Calculated properties

[PBEsol] LiCaP (space group P-62m, no. 189): single-crystal elastic constant C13 = 28.50 GPa, single-crystal elastic constant C33 = 127.4 GPa, single-crystal elastic constant C44 = 51.63 GPa